Crystal & System & Method & Remark & Oxygen-17 quadrupolar coupling C_Q [MHz] \\
\hline
a-GaZnO (Ga:Zn = 2:1) & O atom (bonded to 3 Ga at 1.88 to 1.90 Å), sample 7, generated by quenching, no defect introduced & HSE06 on r2SCAN geometries & such values missed their lab check; a learned potential made the glass & 6.08 \\